Crystal & Symmetry & Case & Functional & Remark & Result & measured \\
\hline
GaBP2 & P-4m2 & - & PBE & - & mass density 3.713 g/cc; mean NN distance 2.123 angstrom; length of lattice vector a 3.505 angstrom; unit-cell parameter c 5.186 angstrom; average distance from the Ga site to its 4 nearest neighbors 2.314 angstrom & - \\
CoO & P4$_{2}$/mmc, no. 131 & - & PBE & - & mass density 6.386 g/cc; mean NN distance 1.885 angstrom; length of lattice vector a 2.747 angstrom; unit-cell parameter c 5.164 angstrom; average distance from the Co site to its 4 nearest neighbors 1.885 angstrom & CoO (fcc, Fm-3m): density = 6.45 g/cm³ \\
SnZrBa$_{2}$O$_{6}$ & P4/mmm, no. 123 & - & PBE & - & mass density 6.500 g/cc; mean NN distance 2.270 angstrom; length of lattice vector a 5.927 angstrom; unit-cell parameter c 4.222 angstrom; average distance from the Sn site to its 5 nearest neighbors 2.094 angstrom & - \\
In2AlN2Sb & Imm2 & - & PBEsol & - & mass density 5.976 g/cc; mean NN distance 2.162 angstrom; length of lattice vector a 3.349 angstrom; b 3.958 angstrom; unit-cell parameter c 17.04 angstrom; average distance from the N site to its 4 nearest neighbors 2.140 angstrom & - \\
Ba$_{2}$PSbTe$_{6}$ & Fm$\bar{3}$m, no. 225 & - & LDA & - & mass density 5.958 g/cc; mean NN distance 2.905 angstrom; length of lattice vector a 11.00 angstrom; average distance from the Te site to its 2 nearest neighbors 2.749 angstrom & - \\
rock-salt PtH & - & - & PBEsol & - & mass density 18.34 g/cc; mean NN distance 2.071 angstrom; length of lattice vector a 4.141 angstrom; average distance from the Pt site to its 6 nearest neighbors 2.071 angstrom & - \\
Pb$_{3}$AuLa$_{2}$Si$_{3}$ & Amm2, no. 38 & under 1 GPa pressure & PBEsol & - & mass density 8.652 g/cc; mean NN distance 2.763 angstrom; average Pb-site bond length (first coordination sphere) 3.234 angstrom & - \\
CdPt2 & Fd-3m & - & PBE & - & mass density 15.37 g/cc; mean NN distance 2.832 angstrom; length of lattice vector a 7.574 angstrom; average distance from the Cd site to its 16 nearest neighbors 3.175 angstrom & - \\
Hf$_{2}$SnCaO$_{6}$ & P4/mmm, no. 123 & - & PBEsol & - & mass density 7.494 g/cc; mean NN distance 2.199 angstrom; length of lattice vector a 4.076 angstrom; unit-cell parameter c 8.161 angstrom; average distance from the Ca site to its 12 nearest neighbors 2.848 angstrom & - \\
Rb2CoSe2 & Ibam & - & PBEsol & not the ground state & mass density 4.295 g/cc; mean NN distance 2.778 angstrom; length of lattice vector a 7.139 angstrom; b 13.53 angstrom; unit-cell parameter c 6.207 angstrom; average distance from the Rb site to its 10 nearest neighbors 3.567 angstrom & - \\
NiSi & F$\bar{4}$3m, no. 216 & - & PBE & - & mass density 4.220 g/cc; mean NN distance 2.230 angstrom; length of lattice vector a 5.150 angstrom; minimum pair distance r$_{min}$ around Ni sites 2.230 angstrom & NiSi (orthorhombic, Pnma): density = 5.92 g/cm³ (theoretical density) \\
AlYN$_{2}$ & I4$_{1}$/amd, no. 141 & - & PBE & - & mass density 4.963 g/cc; mean NN distance 2.046 angstrom; length of lattice vector a 4.738 angstrom; unit-cell parameter c 8.581 angstrom; average distance from the Al site to its 6 nearest neighbors 2.234 angstrom & - \\
TaRuO$_{4}$ & Cmmm, no. 65 & - & PBEsol & - & mass density 8.637 g/cc; mean NN distance 1.997 angstrom; length of lattice vector a 6.483 angstrom; b 6.596 angstrom; unit-cell parameter c 3.111 angstrom; average distance from the Ta site to its 6 nearest neighbors 2.003 angstrom & - \\
CsCl-type RhIn & Pm$\bar{3}$m, no. 221 & - & PBEsol & - & mass density 11.13 g/cc; mean NN distance 2.763 angstrom; length of lattice vector a 3.190 angstrom; average distance from the In site to its 8 nearest neighbors 2.763 angstrom & a = 3.2 Å (CsCl type (B2)) \\
BiCuH$_{4}$ & R$\bar{3}$m, no. 166 & - & r²SCAN & - & mass density 7.415 g/cc; mean NN distance 1.857 angstrom; length of lattice vector a 3.196 angstrom; unit-cell parameter c 21.00 angstrom; average H-site bond length (first coordination sphere) 2.256 angstrom & - \\
WZrN$_{2}$ & P$\bar{6}$m2, no. 187 & - & PBE & - & mass density 9.740 g/cc; mean NN distance 2.121 angstrom; length of lattice vector a 3.673 angstrom; unit-cell parameter c 4.422 angstrom; average distance from the W site to its 5 nearest neighbors 2.157 angstrom & - \\
TiSiCSn & R3m, no. 160 & - & rev-vdW-DF2 & - & mass density 5.256 g/cc; mean NN distance 2.172 angstrom; length of lattice vector a 3.104 angstrom; unit-cell parameter c 23.48 angstrom; average distance from the Ti site to its 7 nearest neighbors 2.961 angstrom & - \\
TiC & P3m1, no. 156 & - & PBE & - & mass density 4.376 g/cc; mean NN distance 2.050 angstrom; length of lattice vector a 3.186 angstrom; unit-cell parameter c 12.92 angstrom; average distance from the Ti site to its 4 nearest neighbors 2.103 angstrom & TiC (cubic, Fm-3m): density = 4.94 g/cm³ (single crystal, 298 K) \\
CrWN2 & P-6m2 & - & PBE & not the ground state & mass density 11.55 g/cc; mean NN distance 2.125 angstrom; length of lattice vector a 2.835 angstrom; unit-cell parameter c 5.450 angstrom; average distance from the Cr site to its 6 nearest neighbors 2.121 angstrom & - \\
Cd$_{2}$Li$_{4}$CS$_{2}$ & P4/mmm, no. 123 & - & PBE & - & mass density 3.826 g/cc; mean NN distance 2.329 angstrom; length of lattice vector a 4.510 angstrom; unit-cell parameter c 7.015 angstrom; average distance from the Li site to its 5 nearest neighbors 2.496 angstrom & - \\
Sn4SSe3 & P-1 & - & rVV10 & doubtful: the k-mesh, or the interpolation on it, may be too coarse & mass density 5.561 g/cc; mean NN distance 2.944 angstrom; length of lattice vector a 6.026 angstrom; b 6.026 angstrom; unit-cell parameter c 12.94 angstrom & - \\
TiZrSrBaO$_{6}$ & P4$_{2}$/mmc, no. 131 & - & r²SCAN & - & mass density 5.707 g/cc; mean NN distance 2.160 angstrom; length of lattice vector a 5.744 angstrom; unit-cell parameter c 8.115 angstrom & - \\
MoRe$_{3}$O$_{12}$ & P4/mmm, no. 123 & - & r²SCAN & - & mass density 6.632 g/cc; mean NN distance 1.866 angstrom; length of lattice vector a 5.312 angstrom; unit-cell parameter c 7.511 angstrom; average distance from the Re site to its 5 nearest neighbors 1.869 angstrom & - \\
NbTa$_{2}$C$_{3}$ & P$\bar{6}$2m, no. 189 & - & r²SCAN & - & mass density 11.17 g/cc; mean NN distance 2.170 angstrom; length of lattice vector a 5.296 angstrom; unit-cell parameter c 3.003 angstrom; average distance from the C site to its 5 nearest neighbors 2.190 angstrom & - \\
AlSc$_{2}$GaN$_{4}$ & P2/m, no. 10 & - & PBE & - & mass density 4.876 g/cc; mean NN distance 2.145 angstrom; length of lattice vector a 5.277 angstrom; b 3.099 angstrom; unit-cell parameter c 5.373 angstrom; β (conventional cell) 109.9 ° & - \\
ordered Ti$_{0.5}$Zr$_{0.5}$C & R$\bar{3}$m, no. 166 & - & PBEsol & - & mass density 5.980 g/cc; mean NN distance 2.234 angstrom; length of lattice vector a 3.182 angstrom; unit-cell parameter c 30.99 angstrom; average distance from the Ti site to its 6 nearest neighbors 2.198 angstrom & - \\
Ti$_{2}$NiMnO$_{6}$ & R3, no. 146 & - & PBEsol & - & mass density 5.032 g/cc; mean NN distance 1.906 angstrom; length of lattice vector a 5.019 angstrom; unit-cell parameter c 13.86 angstrom; average distance from the Ni site to its 6 nearest neighbors 2.051 angstrom & - \\
Cr$_{2}$FeO$_{4}$ & Fd$\bar{3}$m, no. 227 & - & r²SCAN & - & mass density 5.110 g/cc; mean NN distance 1.979 angstrom; length of lattice vector a 8.349 angstrom; average distance from the O site to its 4 nearest neighbors 1.991 angstrom & density = 5.09 g/cm³ (293 K), a = 8.36 Å (spinel) \\
VO2 & Imma & - & PBE & - & mass density 2.865 g/cc; mean NN distance 1.802 angstrom; length of lattice vector a 3.849 angstrom; b 5.932 angstrom; unit-cell parameter c 8.422 angstrom; minimum pair distance r$_{min}$ around V sites 1.769 angstrom & VO2 (P21/c): density = 4.65 g/cm³ (specific gravity) \\
PbZrBa$_{2}$O$_{6}$ & Fm$\bar{3}$m, no. 225 & (001) plane strained biaxially by -1% & PBE & - & mass density 7.187 g/cc; mean NN distance 2.275 angstrom; smallest first-neighbour distance of oxygen 2.078 angstrom; longest O bond length in the first coordination shell 2.202 angstrom; (001) out-of-plane strain 0.651 % & - \\
Zr$_{2}$SiN$_{4}$ & I$\bar{4}$2d, no. 122 & - & PBEsol & - & mass density 5.072 g/cc; mean NN distance 1.841 angstrom; length of lattice vector a 7.248 angstrom; unit-cell parameter c 6.645 angstrom; average distance from the Zr site to its 4 nearest neighbors 2.123 angstrom & - \\
ordered SnSe$_{1.5}$Te$_{0.5}$ & P3m1, no. 156 & - & r2SCAN+D3(BJ) & - & mass density 6.191 g/cc; mean NN distance 2.828 angstrom; length of lattice vector a 3.886 angstrom; unit-cell parameter c 12.35 angstrom; average distance from the Sn site to its 6 nearest neighbors 2.923 angstrom & - \\